When TiSeS4 (P2/m) is calculated with r2SCAN+D3(BJ), the V/N is 20 Å³/atom. We ran r2SCAN+D4 on C5H4P2O3Se2 (P-1) and found that its directionally averaged hole effective mass (harmonic mean) is 2.021 m_0.